DFT results

(101) surface of α-cristobalite SiO2 with 4.9 Q³ silanols/nm², band of the bend of OH bonded to Si (mixed with the Si-O stretch of OH bonded to Si; motion of the slab's own bonds; 2 modes per cell) at the reacting site before the step O-H* + SiMe3Cl → O-SiMe2Cl* + CH4, 1.6 nm² supercell by r²SCAN+rVV10 (remark: not checked against measurements) => infrared band strength per cell for out-of-plane polarisation 2.3 km/mol